When tetragonal Ba₄Se₃Te (#139) (uniaxial strain ∥ [110]: -0.5%) is calculated with WC, the atomic volume is 37 Å³/atom.
When CdZn2Te3 (P3m1) (at 1.5 GPa) is calculated with r2SCAN, the atomic volume is 30 Å³/atom.
We ran BLYP on rhombohedral LaAuO₂ (#166) and found that its atomic volume is 21 Å³/atom.
We ran HSE06 on tetragonal SrCoGa (#129) and found that its atomic volume is 23 Å³/atom.